According to GFN1-xTB (tight binding), ordered In0.25Al0.75As (P-43m) has a volume of 22.6 Å³ per atom.
At the HSE06@PBE level, a sheet of Sb2STe2 (R3m) (2 layers) (remark: doubtful) shows an electron affinity of 5.16 eV.
According to DFT-LDA, CsGeBrCl2 (Cm) (remark: doubtful) has an energy of formation of -1.61 eV per atom.
According to r²SCAN, a (001) surface slab of NiMo (about 11 Å thick ({001} on the underlying tetragonal axes), with Mn for the outermost Mo) has a calculated band gap of 0.00 eV.
According to r²SCAN, Ga substituting for Al in Ti2AlC MAX phase (P63/mmc) (1 in 8) has a density of states within about 0.4 eV of the Fermi level of 0.362 states/eV per atom.
According to SCAN, a two-dimensional structure of 1T-TiSe2 (P-3m1) (2 layers) has a density of states within about 0.2 eV of the Fermi level of 0.233 states/eV per atom.
According to SevenNet-0 (machine-learned potential), a (0001) slab of quartz-type GeO2 (9.6 Å film) has a surface energy of 0.52 J/m².
According to DFT-LDA, the (11-20) surface of ZnGeN2 (R3m) (9.7 Å film) has an electron affinity of 5.33 eV.
According to r²SCAN, Cu incorporated on the Ru sublattice in marcasite-type RuSb2 (1 in 8) (remark: doubtful: it includes the strain energy of another functional's geometry) has a substitution energy of 1.44 eV.
At the PBE+D3(BJ) level, Sn2TiS3Se3 (R3) shows an energy of formation of -0.64 eV per atom.
At the r²SCAN level, Sr2H2BrCl (P4mm) shows a mean electron mass of 0.56 electron masses.
At the GGA-PBE level, Fe2PtNi9 (P4/mmm) shows a density of states within about 0.4 eV of the Fermi level of 1.039 states/eV per atom, a spin polarisation near the Fermi level of -57.65 % and a largest spin moment on one atom of 3.083 μB.